First-principles data

Formula, Symmetry, System, Theory, Remark, Result
Ruddlesden-Popper-type Sr4Zr3O10, -, "(001)-oriented film under 0% biaxial strain, space group P21/c, axes of the ideal Ruddlesden-Popper cell with a ≤ b, single domain, 0 K, constant strain", DFT (PBEsol), not checked against measurements; the Ruddlesden-Popper cell can't hold tilts that may lower it, lowest principal static permittivity 22.2; middle principal static permittivity 31.2; highest principal static permittivity 37.4
rutile GeO2 (P42/mnm) with Si on 2.08% of the Ge sites (7.5×10²⁰ cm⁻³), -, "periodic array of neutral dopants, at the undoped r2SCAN lattice, no spin-orbit coupling", DFT (r2SCAN), the same calculation in HSE06 missed its lab check, computed change in the band gap on doping (between the host-like band edges) 0.001 eV
one Cl atom on free-standing graphene with a single C vacancy whose 3 rim atoms are replaced by N, -, at the transition state for passing through, r²SCAN+rVV10, bonds of the sheet break open, harmonic wavenumber of the guest with the sheet held still (highest mode) 505 cm-1; harmonic wavenumber of the guest with the sheet held still (2nd highest mode) 411 cm-1; harmonic wavenumber of the guest with the sheet held still (3rd highest mode) 199 cm-1
"In-Ga-Zn oxide (amorphous, 10:1:1 metal atomic ratio)", -, "O atom (bonded to 1 In, 1 Ga and 1 Zn; to 2 In, 1 Ga and 1 Zn without the defect; 3.60 Å from the defect) at an O vacancy holding one H (charge +1; as H on metal; the missing O was bonded to 2 In and 1 Ga; nearest metals Ga at 2.0 Å, In at 2.3 Å, In at 2.7 Å, Zn at 3.7 Å and Ga at 3.8 Å)", LAK on r²SCAN geometries, such values missed their lab check; a learned potential made the glass, quadrupole coupling C_Q of ¹⁷O 4.43 MHz
ordered Hf0.5Zr0.5O2, "Pc, no. 7", "Mg_Hf–F_O complex, polar orthorhombic phase, Hf and Zr in alternate (001) planes, charge 0, spin 1/2, on the O site with 1 Hf and 2 Zr at a mean 2.11 Å, about C1 symmetry, nucleus: O with 1 Hf at 2.00 Å, 1 Zr at 2.10 Å and 1 Mg at 2.16 Å, 2.63 Å from the atom with the most spin", hybrid DFT (HSE06), this charge is never the stable one, principal ¹⁷O hyperfine value (smallest in size) -1.37 MHz; principal ¹⁷O hyperfine value (middle in size) -1.64 MHz; principal ¹⁷O hyperfine value (largest in size) -26.6 MHz; core-polarization part of the isotropic ¹⁷O hyperfine coupling 6.86 MHz
reaction NiCl* → Ni* + Cl* on Ni-terminated δ-Ni2Si(100) (axes b < a < c) precovered with 15.3 Si per nm², -, 1.05 nm² of surface per periodic cell, RPBE//rev-vdW-DF2, "a bond is so stretched that an adsorbate may be little more than its pieces; the barrier may be far too high, as the path may not begin at the reactant's lowest pose", activation barrier from the adsorbed reactant 0.51 eV
hexagonal titanium diboride, "P6/mmm, no. 191", "vanadium diffusion by exchange with a vacancy, substitutional on the Ti site, paired with V_Ti", optB86b-vdW on r²SCAN geometries, not checked against measurements; may not be converged with the cell's size, solute-vacancy binding energy (positive if they attract) 0.25 eV
MgZnO2 in space group Pmc2₁ doped to 1.3×10²¹ cm⁻³ with Ce on the Mg sublattice (6.25% of sites), -, "ordered alloy, neutral dopants in a periodic supercell, undoped r2SCAN lattice parameters", DFT (r2SCAN), "the same calculation in HSE06 missed its lab check; dopant states pin the Fermi level, so the carrier count is an estimate", change from spin-orbit coupling in the optical effective mass (undoped host with as many electrons in rigid bands) 0.0 %